Crystal & Functional & Remark & ΔE$_{rxn}$ (species adsorbed separately) [eV] \\
\hline
hydrogen loss from adsorbed CH$_3$ (CH$_3$* → CH$_2$* + H*) on the Mo/Si-terminated (110) slab of tetragonal MoSi$_2$ & optB88-vdW//rev-vdW-DF2 & not checked against measurements & -0.01 \\